DFT results

1. bare W(100), one impact of a neutral 8 eV He atom, incident along the normal, on a line that passes 1.19 Å from W at the top and 1.11 Å from W 1.5 Å below the top, slab at 0 K, depths below the host's highest atom, negative above it: r2SCAN molecular dynamics (remark: one trajectory, not a mean) nearest-neighbor distance d<sub>NN</sub> of the projectile at 0.7 fs 3.48 Å, nearest-neighbor distance d<sub>NN</sub> of the projectile at 4 fs 2.88 Å, nearest-neighbor distance d<sub>NN</sub> of the projectile at 7.3 fs 2.30 Å, nearest-neighbor distance d<sub>NN</sub> of the projectile at 10.8 fs 1.78 Å, nearest-neighbor distance d<sub>NN</sub> of the projectile at 14.7 fs 1.43 Å, nearest-neighbor distance d<sub>NN</sub> of the projectile at 19.4 fs 1.74 Å